Simulation summary

At the GGA-PBEsol level, rhombohedral BeCd$_{6}$Te$_{7}$ (R3, no. 146) (at the lattice parameters of BeHg$_{6}$Te$_{7}$) shows a shear modulus (Hill average) of 16.89 GPa, a Young's modulus (Hill average) of 44.54 GPa, an elastic constant C11 of 67.09 GPa, an elastic constant C12 of 29.48 GPa and an elastic constant C13 of 25.73 GPa.